DFT results

compound & case & functional & maximum magnitude of the restoring force acting on the outgoing SiBr [eV/Å] & Δz of SiBr at F$_{max}$ [Å] & polar emission angle of SiBr on clearing the surface [°] & translational kinetic energy of SiBr parallel to the surface at the moment of escape [eV] & internal kinetic energy of SiBr at the moment of escape [eV] & slab kinetic energy as SiBr clears the surface [eV] \\
\hline
Si(100)-(2×1), with one H on each dimer atom, then modified (H replaced by Br: 5.1 per nm²) & recoil ejection of SiBr from the surface, kick along the outward normal to the group SiBr as a whole, which has 3 Si-Si bonds to the surface and whose Si lies 2.08 Å below the highest atom, 1.18 nm² cell at 0 K, one trajectory after a recoil of 17.54 eV & r²SCAN molecular dynamics & 4.72 & 1.20 & 5 & 0.05 & 0.13 & 0.53 \\